{"compound": "rhombohedral Ho6 O12 W1", "space_group": "R-3", "method": "r2SCAN", "B/G": 2.15, "P-wave velocity VP [km s⁻¹]": 5.43, "transverse elastic wave velocity vt [km s⁻¹]": 2.91, "average sound speed v_avg [km s⁻¹]": 3.25, "Debye characteristic temperature [K]": 409, "minimum lattice thermal conductivity [W/(m K)]": 1.1}
{"compound": "cubic Bi3 Pd1", "space_group": "Im-3", "method": "r2SCAN+rVV10", "remark": "metallic, and in good metals electrons carry most of the heat", "B/G": 3.18, "P-wave velocity VP [km s⁻¹]": 3.09, "transverse elastic wave velocity vt [km s⁻¹]": 1.45, "average sound speed v_avg [km s⁻¹]": 1.64, "Debye characteristic temperature [K]": 157, "minimum lattice thermal conductivity [W/(m K)]": 0.35}